Simulation summary

## BSG (Si$_{30}$B$_{8}$O$_{72}$, B:Si = 4:15), reaction Si-O + HCl → Si-Cl + H-O of one molecule with one Si-O bond, at one 1.62 Å bond picked as typical, with the attacked Si bonded to 4 O, and the leaving O to 2 Si at an angle of 130° to the bond, in the product
r²SCAN+rVV10 results
remark: the glass is a bond-switching model
Si(attacked)–O(leaving) distance: 3.55 Å
distance between the attacked Si and the Cl of the molecule: 2.00 Å
separation of the migrating hydrogen from the molecule-derived chlorine: 2.82 Å
distance d(O–H) between the leaving and transferred atoms: 0.97 Å

## amorphous ZrSiO4, reaction Si-O + H2 → Si-H + H-O of one molecule with one Si-O bond, at one 1.67 Å bond picked as typical, with the attacked Si bonded to 4 O, and the leaving O to 1 Si and 2 Zr at angles of 126° and 129° to the bond, with the molecule beside it, before it reacts
r²SCAN+rVV10 results
remark: a learned potential made the glass
Si(attacked)–O(leaving) distance: 1.66 Å
distance from the molecule-derived attacking H to the attacked Si site: 3.27 Å
r(attacking H···transferred H): 0.75 Å
distance d(O–H) between the leaving and transferred atoms: 4.06 Å